Computed values

Ga2Ni2RuCuV2 [C222, orthorhombic] by hybrid DFT (HSE06) => calculated energy band gap 0.00 eV
FePdOTe [P4/nmm, tetragonal], under 4.5 GPa pressure by hybrid DFT (HSE06) => density of states N(E) averaged over approximately EF ± 0.2 eV 0.315 states/eV per atom, spin polarization P close to the Fermi level 2.30 %, highest spin magnetic moment among all atomic sites 3.693 μB
CuTa5 [P4/mmm, tetragonal] by hybrid DFT (HSE06) (remark: doubtful: it includes the strain energy of another functional's geometry) => ΔHf 0.09 eV/atom
IrKRb2O6 [Fm-3m, cubic] by SCAN0 => energy at which optical absorption first reaches 10 per micrometre 2.966 eV, R(589 nm) 20.46 %, index of refraction n for 589 nm light 2.652, imaginary refractive index (589 nm) 0.002, index of refraction n for 193 nm light 1.377, imaginary refractive index (193 nm) 0.000